Calculated properties

Q: What does rev-vdW-DF2 give for adsorbed SiCl$_2$I$_2$ on Si-terminated tetragonal MoSi$_2$(112) (remark: an adsorbate has partly split)?
A: The shortest bond from adsorbate I to surface Si is 2.55 Å, the longest Cl-Si bond length within the adsorbate is 2.19 Å and the longest Si-I bond length within the adsorbate is 3.03 Å.